Computed values

Crystal; Space group; System; Functional; Remark; Result
aqueous half-reaction [Cu(SO3)(H2O)3] + e⁻ ⇌ [Cu(SO3)(H2O)2]⁻ + H2O; -; ligand, in any protonation state: sulfite; PBE0-D3(BJ)/SMD//B3LYP-D4 with 12 explicit outer waters; the method's mean absolute error on like measurements is 0.19 V; E° vs SHE 0.30 V
rutile SnO₂; -; Zn_Sn-Sb_Sn pair, charge -1, atom: O with 1 Sb at 1.94 Å, 1 Sn at 2.04 Å and 1 Zn at 2.18 Å, 1.9 Å from the defect; r2SCAN ΔSCF; such values missed their lab check; "O 1s core-level binding energy shift from the defect-free crystal -0.64 eV; initial-state term of ΔEB(O 1s) (defective minus perfect crystal) -0.62 eV; screening contribution to the O 1s binding-energy shift with respect to the pristine crystal -0.02 eV"
reaction TiF(a) → Ti(a) + F(a) on TiN(100) with a mixed N/Ti termination; -; -; rev-vdW-DF2; -; "dTS(Ti-F), breaking bond 4.01 angstrom; ν_imag of the transition state (magnitude, slab frozen) 79 cm-1; net adsorbate charge at the transition state from Bader analysis -0.09 e; ΔE_ZPE‡ for the forward reaction -0.02 eV"
bare monoclinic HfO2(001); -; ordered monolayer of the carboxylic acid C11H5F17O2 (R-COOH → RCOO* + H*, R = 1H,1H,2H,2H-perfluorodecyl, H* on a surface anion), 1.9 molecules per nm², 1 per cell; r2SCAN+rVV10 on rev-vdW-DF2 geometries; "not checked against measurements; includes a rearrangement of the surface"; energy of reaction per attached molecule starting from the unfunctionalised substrate and the gas (negative if downhill) -3.95 eV
gas-phase dissociative electron attachment e⁻ + HiPr-fmd → CH3CHNHCHNCH(CH3)2⁻ + CH3; -; parent molecule: N,N'-diisopropylformamidine; PBE0-D3(BJ)//ωB97X-D3(BJ); not checked against measurements; reaction threshold energy from thermochemistry at 0 K 3.25 eV
cubic ordered In₀.₇₅Al₀.₂₅As; P-43m; Mo_In defect, ordered phase of the alloy; r2SCAN+rVV10; the spin is unsure; "N_unpaired (q = +1) 2; Mo site-projected magnetic moment inside the PAW augmentation sphere, defect charge +1 1.68 μ_B"
silanol-terminated SiO₂(101) in the α-cristobalite structure, αOH = 4.9 OH/nm² (single silanols only); -; "reaction O-AlMe2* + NH3 → O-AlMe(NH2)* + CH4 (co-reactant's ligand exchange; following O-H* + AlMe3 → O-AlMe2* + CH4; the grafted Al is bonded to one O and one OH of the surface), in-plane supercell area 1.63 nm²"; transition-state theory on rev-vdW-DF2//r2SCAN+rVV10; r2SCAN+rVV10 missed its lab check on barriers; "log10 of the reaction rate per free site in s⁻¹ from the gas at 1 Torr and 300 °C 3.5; log10 of the reaction rate per free site in s⁻¹ from the gas at 1 Torr and 400 °C 3.3; log10[k(100 °C)/s⁻¹], starting from the adsorbed state 1.5; log10[k(200 °C)/s⁻¹], starting from the adsorbed state 3.6; log10[k(300 °C)/s⁻¹], starting from the adsorbed state 5.0; log10[k(400 °C)/s⁻¹], starting from the adsorbed state 5.9"
cubic ZnTe; F-43m; 1/2⟨110⟩{001} edge dislocation, b = 1/2⟨110⟩, line direction ⟨110⟩, slip plane (001), lowest-energy core found, periodic dislocation dipole, core separation 21 Å; r²SCAN; "the same calculation in HSE06 missed its lab check; the crystal between the cell's cores is strongly sheared"; "energy of the highest occupied state above the bulk valence band maximum, taken over both cores, for a bulk band gap of 1.8 eV 0.84 eV; lowest unoccupied state above the bulk valence band maximum, over both dislocation cores, for a bulk band gap of 1.8 eV 1.01 eV"
the aqueous cleavage of the Si-N bond of Si(NH2)F2-N(SiH3)2 (a cluster model of silicon nitride) by HF with H3O⁺; -; 3 further explicit waters, etchant at 1 mol/L, its parts already together, associative path; ωB97M-V/SMD//B3LYP-D4; this method missed its lab check; "ΔG(separated reactants → adduct IM3) at 25 °C -87.2 kJ mol⁻¹; Gibbs free energy of the fourth transition state (H transfer) relative to the separated reactants at 25 °C -68.2 kJ mol⁻¹; ΔG of adduct intermediate IM4 with respect to the separate reactants at 25 °C -77.8 kJ mol⁻¹; Gibbs free energy at 25 °C of the fifth transition structure (breaking Si–N bond) referenced to the infinitely separated reactants -53.3 kJ mol⁻¹; Gibbs free energy of the product complex relative to the separated reactants at 25 °C -78.8 kJ mol⁻¹"
loss of one H atom from adsorbed AlH(CH₃)₂I to the surface, forming Al(CH₃)₂I* and H*, on Al-terminated Al₃Ta(110); -; -; RPBE//rev-vdW-DF2; this method puts whole depositions too far uphill; ΔEr (each adsorbed species calculated separately) 0.27 eV
CH₂CHCH₂ surface species on a NiSi₂(111) slab with silicon termination; -; -; rev-vdW-DF2; -; "net charge of the adsorbed species by Bader analysis -1.62 e; work-function difference between the surface with and without the adsorbate, one adsorbate per 1.15 nm² -0.35 eV; highest harmonic vibrational frequency of the adsorbate 2969 cm-1"
amorphous Al₂O₃ with 7.2×10¹⁴ OH/cm²; -; reaction O-H* + WF6 → O-WF5* + HF, in-plane cell area 1.11 nm²; r2SCAN+rVV10; "one patch of a glass that a learned potential made; other bonds change too; the slab has a lower form"; "Bader atomic charge of the W atom taking part in the reaction, at the transition state 3.42 e; Bader atomic charge of the F atom taking part in the reaction, at the transition state -0.78 e"
gas-phase dissociative electron attachment e⁻ + Si(OMe)3(OCH2CF3) → Si(OMe)3 + OCH2CF3⁻; -; -; B2GP-PLYP-D3(BJ)//ωB97X-D3(BJ); not checked against measurements; reaction threshold energy from thermochemistry at 0 K 2.94 eV
gas-phase dissociative electron attachment e⁻ + Fe(CO)3(CNMe) → Fe(CO)3⁻ + CNMe; -; CNMe: methyl isocyanide; PBE0-D3(BJ)//ωB97X-D3(BJ); "not checked against measurements; a ground state's spin is unsure"; reaction threshold energy from thermochemistry at 0 K 0.06 eV
β-Ga₂O₃; -; Bi_Ga defect, energetically preferred configuration in each charge state; HSE06; "the supercell may bias an open shell's anisotropy; not checked against measurements"; "P_min (q = +1, EF at VBM), lowest principal value of the elastic dipole tensor Pij (P > 0 for expansion) 13.6 eV; median eigenvalue of Pij for q = +1 and EF = Ev (positive = lattice expansion) 15.4 eV; largest eigenvalue of the defect force-dipole tensor at charge +1, with the Fermi level at the valence band edge (positive when the defect expands the lattice) 18.0 eV"
third transition state in the aqueous cleavage of the Si-N bond of SiF3-NHSiH3 (a cluster model of silicon nitride) by OH⁻ with N(CH3)4⁺; -; "3 further explicit waters, etchant at 1 mol/L, its parts already together, associative path; at this point: H transfer"; ωB97M-V/SMD//B3LYP-D4; -; "Wiberg bond order (WBO) of the silicon–nitrogen bond to the leaving group 0.39; central Si atomic charge (IAO) 1.97 e; charge of the departing N atom in the intrinsic atomic orbital basis -0.94 e"